When neutral V_In (site 4 of 4) in In4Ga3As7 [P1, triclinic] (relative to the pure elements, supercell of 28 atoms) is calculated with r2SCAN+rVV10 (remark: doubtful: it includes the strain energy of another functional's geometry), the energy of formation is 3.7 eV.